Calculated properties

compound & space group & functional & bulk elastic modulus [GPa] \\
\hline
trigonal RbCrVO3F3 & P3 & r²SCAN+U & 50 \\